| Compound | System | Functional | Remark | Energy change on moving the solute from a substitutional site in bulk Ir to the segregation site [eV] |
|---|---|---|---|---|
| Zn at the Ir Σ11 (113) symmetric tilt GB with [1-10] tilt axis (fcc) | substituting on the most open Ir site, one solute atom per 0.86 nm² | DFT-r2SCAN | this method missed its lab check | -0.14 |